Compound; Functional; Remark; Electrode work function (WF) after interface cleavage [eV]; Work of separation W_sep without relaxation [J/m^2]
Sb3Ru on amorphous HfO2; r²SCAN; a learned potential made the glass; 4.52; 0.188
AlGa in contact with alumina; r²SCAN; a learned potential made the glass; 4.14; 1.40
Cr₃Mo in contact with alumina; r²SCAN; a learned potential made the glass; 3.97; 2.65
CrIr on amorphous Al2O3; r²SCAN; a learned potential made the glass; 4.49; 2.05
Ti₃Sn in contact with hafnium oxide; r²SCAN; a learned potential made the glass; 3.60; 2.54
Ti₃In in contact with alumina; r²SCAN; a learned potential made the glass; 3.73; 1.93
Ti₃W in contact with zirconia; r²SCAN; a learned potential made the glass; 3.56; 4.24
Nb₃Cu in contact with zirconia; r²SCAN; a learned potential made the glass; 3.87; 2.94
Al₃Ir in contact with zirconia; r²SCAN; a learned potential made the glass; 4.09; 2.30
BaRu in contact with zirconia; r²SCAN; a learned potential made the glass; 2.36; 2.19
Ta₃Ni in contact with zirconia; r²SCAN; a learned potential made the glass; 4.07; 3.69
SnV in contact with zirconia; r²SCAN; a learned potential made the glass; 4.22; 0.980
NiPd in contact with zirconia; r²SCAN; a learned potential made the glass; 4.58; 1.54
Hf₃In in contact with hafnium oxide; r²SCAN; a learned potential made the glass; 3.65; 2.62
CoLu in contact with alumina; r²SCAN; a learned potential made the glass; 3.04; 2.70
trititanium aluminide in contact with hafnium oxide; r²SCAN; a learned potential made the glass; 3.55; 3.65